Calculated properties

We ran DFT (r2SCAN) on ScGaO3 [R3c] (remark: doubtful: it includes the strain energy of another functional's geometry) and found that its energy of mixing ΔE$_{mix}$ (reference states: Sc$_{2}$O$_{3}$ and Ga$_{2}$O$_{3}$, both in space group R$\bar{3}$c) is 29.91 meV per atom.